* low-density amorphous InGaZnO₄ (5.24 g/cm³), In atom (with a share of the trapped electrons; neighbours O at 2.05, 2.16 and 2.30 Å; nearest metal In at 2.76 Å; 2.13 Å from the defect) at an O vacancy (charge 0; the missing O was bonded to 2 In and 2 Zn; nearest metals In at 2.1 Å, In at 2.1 Å, Zn at 2.5 Å, Zn at 2.6 Å and Ga at 3.7 Å): DFT-r2SCAN (remark: not checked against measurements; a learned potential made the glass; includes a lasting rearrangement of the glass; with the core hole its sign may differ) initial-state In 1s binding-energy shift (relative to its element's mean in the defect-free film) 0.93 eV, initial-state In 1s binding-energy shift (relative to the same atom without the defect) -0.19 eV